An O atom (bonded to 1 In, 1 Ga and 1 Zn at 1.82 to 2.09 Å) in amorphous indium gallium zinc oxide with an atomic ratio of In:Ga:Zn = 2:2:1 (defect-free, quenched sample 8) was studied in r²SCAN with semicore states (remark: such values missed their lab check; a learned potential made the glass), where its oxygen-17 quadrupolar coupling C_Q equals 6.08 MHz.

Within HSE06 on r²SCAN geometries, an O vacancy (charge +1) in amorphous indium gallium zinc oxide with an atomic ratio of In:Ga:Zn = 1:3:6 (remark: not checked against measurements; a learned potential made the glass; such forms are almost never the stable ones; some sites may ionize in a larger cell) is found to have a total In, Ga and H hyperfine broadening of the ESR signal (1σ), average of 37 sites of 91.4 mT, a minimum standard deviation of the full EPR spectrum due to In, Ga and H hyperfine coupling among 37 sites of 2.7 mT, an rms width of the whole ESR spectrum from In, Ga and H hyperfine splittings (largest of 37 sites) of 638.2 mT and a site-to-site scatter (1σ, 37 sites) in the standard deviation of the entire EPR pattern arising from In, Ga and H hyperfine interactions of 132.4 mT.

Within r²SCAN on r²SCAN+rVV10 geometries, intact adsorbed SiCl2 on Ru(0001)-(2×2) with 0.25 ML of O in hcp sites (coverage 0.99 per nm²) (remark: a bond of the surface opens) is found to have a work function of the adsorbate-covered surface of 5.43 eV.

An ordered monolayer of the amine C6H7N (R-NH2 → RNH2*, R = phenyl) on bare m-HfO2(001) surface (2.53 molecules per nm², 2 per cell) was studied in rev-vdW-DF2 (remark: this kind of calculation missed its lab check; such tilts were far too large; includes a rearrangement of the surface), where its mean polar angle of the tail axes w.r.t. the surface normal equals 38.5 degrees.

A Ga atom (with a share of the trapped electrons; neighbours O at 1.91 and 1.98 Å; nearest metal Zn at 2.57 Å; 2.39 Å from the defect) at an O vacancy holding one H (charge -1; as H on metal; the missing O was bonded to 3 In and 1 Ga; nearest metals In at 2.1 Å, In at 2.3 Å, Ga at 2.4 Å, In at 2.6 Å and Ga at 3.7 Å) in amorphous InGaZnO4 was studied in LAK ΔSCF on r²SCAN geometries (remark: not checked against measurements; a learned potential made the glass; metals trap two of the electrons, and in HSE06 such forms are almost never as stable as charge +1; without the cell's charged background, about 0.2 eV higher per unit of positive charge), where its Ga 2p core-level binding energy shift relative to the Ga average in the defect-free film equals -0.04 eV.

Ga substituting for one Al atom at a depth of 2.1 Å in Al/Ni-terminated NiAl(110) was studied in rev-vdW-DF2 (remark: this method missed its lab check on pure metals), where its E_form(Ga_Al) with respect to GaH3(g) − 3/2 H2(g) and solid Al equals -0.92 eV and its E_seg (vs. equivalent site 4.2 Å deep, negative when this site is preferred) equals -0.01 eV.

cyclo[C(CHCH)CCHCHCH]* + * → cyclo[C(CHC)CCHCHCH]* + H* over Rh(211) was studied in optB88-vdW//rev-vdW-DF2 (remark: not checked against measurements), where its surface reaction energy ΔE, each adsorbate in its own cell equals -0.02 eV.

HfCl4 adsorbed on a full inhibitor layer of trichloro(propyl)silane (bound by Si(nPr)Cl3 → SiC3H7Cl2* + Cl*; 2.0 per nm²), less one molecule per cell, on Cu(111) (clean surface) (1.48 nm² cell) was studied in optB88-vdW//r²SCAN+rVV10 (remark: not checked against measurements), where its molecular adsorption energy (negative if bound) equals -1.25 eV.

the gas-phase dissociative ionization e⁻ + SeH(OtBu) → Se(OtBu) + H⁺ + 2 e⁻ was studied in PBE0-D3(BJ)//ωB97X-D3(BJ) (remark: not checked against measurements), where its E_th (thermochemical, 0 K) equals 16.48 eV.

Within transition-state theory on rev-vdW-DF2//r²SCAN+rVV10, the reaction SiHCl3(g) → SiHCl2* + Cl* (dissociative adsorption) at the two atoms of one dimer (bare Ge and bare Ge) on otherwise hydrogen-covered Ge0.875Sn0.125(001)-(2×1) surface, epitaxially strained to the Ge lattice parameter (−1.9%) (2.56 nm² cell) (remark: r2SCAN+rVV10 missed its lab check on barriers; a barrierless path may exist; one random arrangement of the alloy) is found to have a log10 of the reaction rate per free site in s⁻¹ from the gas at 1 Torr and 300 °C of -1.2, a log10 of the reaction rate per free site in s⁻¹ from the gas at 1 Torr and 400 °C of -0.9, a log10 of the reaction rate per free site in s⁻¹ from the gas at 1 Torr and 500 °C of -0.6, a log10 of the rate constant in s⁻¹ from the adsorbed state at 300 °C of 7.2, a log10 of the rate constant in s⁻¹ from the adsorbed state at 400 °C of 7.8 and a log10 of the rate constant in s⁻¹ from the adsorbed state at 500 °C of 8.3.

Within HSE06 on r²SCAN geometries, interstitial Mo in amorphous Zn2SiO4 (Fermi level at mid-gap) (remark: not checked against measurements; a learned potential made the glass; a higher charge may be more stable) is found to have a preferred charge state of 3 e.

Within B2GP-PLYP-D3(BJ)//ωB97X-D3(BJ), the gas-phase dissociative electron attachment e⁻ + InMe2(NC4H8) → InMe2 + NC4H8⁻ (ligand: pyrrolidino) (remark: not checked against measurements) is found to have an E_th (thermochemical, 0 K) of 2.17 eV.

Within DD-PBE0, the nitrogen-on-oxygen substitutional defect in amorphous indium-gallium-zinc oxide (In:Ga:Zn molar ratio of 3:1:1) (at an O site originally bonded to In at 2.12 Å, In at 2.24 Å, In at 2.34 Å, In at 2.37 Å) (remark: a learned potential made the glass; not checked against measurements, and a related check on crystals missed; a single hole may be bound too weakly; one site in one model) is found to have a trap depth E_c − E_t (0/-1) of 1.07 eV and a trap level E_t − E_v (0/-1) of 1.90 eV.

a free-standing (0001) film of 6 cation layers cut from hexagonal (P-3m1) La2O3 (indexed on a 3.9 × 3.9 × 6.1 Å cell, bare) was studied in r²SCAN+rVV10 (remark: not checked against measurements; the k-mesh can miss a band edge), where its electron affinity measured from the bulk E_C to the mean of the two surface vacuum levels equals 1.41 eV.

Within one-shot HSE06 on r²SCAN+rVV10 orbitals and geometries, a free-standing (110) film of 4 cation layers cut from polar orthorhombic (Pca21) ZrO2 (polar axis c, bare) (remark: not checked against measurements) is found to have a surface formation energy (mean of both faces) of 1.5 J m⁻², an E − E(bulk monoclinic P21/c) of 906.3 meV per cation and a total energy of the corresponding bulk phase relative to the bulk m-phase (P21/c) of 62.4 meV per cation.

Within HSE06 hybrid DFT, a substitutional Cd atom (Cd_Si) in Si-I (charge +1, spin 3/2, about Td symmetry, nucleus: Si with 4 Si at 2.35 Å, 7.72 Å from the atom with the most spin, mean of 12 alike) (remark: the isotropic part lacks core polarization) is found to have a smallest-magnitude principal value of the ²⁹Si hyperfine tensor of -0.75 MHz, a median-magnitude eigenvalue of A(²⁹Si) of -0.88 MHz and a ²⁹Si HF tensor principal value A_ii (largest in magnitude) of -3.17 MHz.